At the SevenNet-0 (machine-learned potential) level, intermetallic Fe5Pt3Ni2 [No. 123] (under biaxial strain of -3% in the (100) plane) shows a total energy per atom referenced to zero strain of 18.75 meV per atom and a mean in-plane normal stress in the tension-positive convention of -7.589 GPa. At the MACE-MPA-0 (machine-learned potential) level, intermetallic PdNi3 [No. 65] (+1% [001] uniaxial strain) shows a total energy per atom referenced to zero strain of 0.799 meV per atom and a tension-positive uniaxial stress of 2.053 GPa.